{"compound": "MgLiCuSnSTe3", "space_group": "P1", "method": "LDA", "computed direct band gap [eV]": 0.505}